| Crystal | Space group | Functional | Lowest zone-center optical phonon frequency (negative if imaginary) [1/cm] |
|---|---|---|---|
| hcp Ta | P63/mmc | PET-OMat-S (machine-learned potential) | -68.20 |